Calculated properties

Formula, Space group, Case, Method, Remark, max. power factor/τ (T = 300 K) [×10¹⁰ W/(m K² s)], max. power factor/τ (T = 600 K) [×10¹⁰ W/(m K² s)], max. power factor/τ (T = 900 K) [×10¹⁰ W/(m K² s)]
AgMgGaTe3, Cm, holes, r²SCAN + spin-orbit coupling, "The undoped crystal's own electrons and holes change the coefficient by 10 μV/K or more up to 10¹⁸ per cm³ at 600 K and up to 10¹⁹ at 900 K, and the second set's often at heavier doping and lower temperature too. Those values, of which some even have their sign reversed, hang on the gap, and on giving electrons and holes the same relaxation time. r2SCAN usually makes a gap too narrow. HSE06 gives these bands a gap of 0.97 eV", 11, 21, 30
cubic K2Sn2O3, -, holes, HSE06 + spin-orbit coupling, -, 2.0, 5.5, 9.9